Calculated properties

rev-vdW-DF2 predicts that In4AlGaN4Sb2 (P1) (remark: doubtful: it includes the strain energy of another functional's geometry) has a ΔH_f of -0.1 eV per atom.

PBEsol gives tetragonal Co₂Cu₂Al (I4/mmm, no. 139) a ΔH_f of -0.1 eV per atom.

PET-MAD-S 1.6 (machine-learned potential) gives cubic Rh₂AgSn (Fm3̄m, no. 225) a ΔH_f of -0.2 eV per atom.

HSE06+D3(BJ) gives trigonal ZrSn₂S₂Se₄ (P3m1, no. 156) a ΔH_f of -0.9 eV per atom.

PBEsol gives orthorhombic La₄NiIn₃ (Pmm2, no. 25) a ΔH_f of -0.4 eV per atom.

r²SCAN-L gives rhombohedral Zn₂Al₃ (R3̄m, no. 166) (remark: doubtful: it includes the strain energy of another functional's geometry) a ΔH_f of 0.0 eV per atom.

HSE06 predicts that tetragonal TiZn₂Ge (P4/mmm, no. 123) has a ΔH_f of -0.3 eV per atom.

SevenNet-0 (machine-learned potential) gives BaSrCaB2O6 (Cm) a ΔH_f of -2.9 eV per atom.

r2SCAN gives tetragonal Cu₅AuAs₂ (I4/mmm, no. 139) a ΔH_f of 0.5 eV per atom.

LDA gives monoclinic Zr₄Sc₂C₃ (C2/m, no. 12) a ΔH_f of -0.6 eV per atom.

MACE-MPA-0 (machine-learned potential) predicts that NiGaP (F-43m) has a ΔH_f of -0.3 eV per atom.

LDA gives RbCaH2F (P4/mmm) (remark: doubtful: it includes the strain energy of another functional's geometry) a ΔH_f of -1.6 eV per atom.

SevenNet-0 (machine-learned potential) gives orthorhombic Hf₄CN (Cmmm, no. 65) a ΔH_f of -1.0 eV per atom.

PBEsol gives tetragonal CaHfSb (P4/nmm, no. 129) a ΔH_f of -0.7 eV per atom.

rVV10 gives trigonal WNb₃Se₄Te₄ (P3m1, no. 156) a ΔH_f of -0.5 eV per atom.

r2SCAN predicts that In3GaP4 (R3m) has a ΔH_f of -0.4 eV per atom.

HSE06 predicts that orthorhombic Ta₃Au (Cmmm, no. 65) has a ΔH_f of -0.1 eV per atom.

SevenNet-0+D3(BJ) (machine-learned potential) predicts that orthorhombic Ba₄BiTaO₈ (Cmmm, no. 65) has a ΔH_f of -2.7 eV per atom.

LDA predicts that tetragonal NaBa₂SbO (P4/mmm, no. 123) has a ΔH_f of -1.7 eV per atom.

HSE06 gives cubic RhRu (Pm3̄m, no. 221) (remark: doubtful) a ΔH_f of 0.3 eV per atom.

PET-MAD-S 1.6 (machine-learned potential) gives Ba2Cd3Ge (R-3m) a ΔH_f of -0.4 eV per atom.

PBEsol predicts that tetragonal In₂GaAl₂P₅ (I4̄m2, no. 119) has a ΔH_f of -0.4 eV per atom.

HSE06 gives Ga2AlInAs3Sb (Cm) a ΔH_f of -0.4 eV per atom.

AM05 predicts that rhombohedral Zr₄Pt₃NiGe₄ (R3m, no. 160) (remark: doubtful: it includes the strain energy of another functional's geometry) has a ΔH_f of -0.9 eV per atom.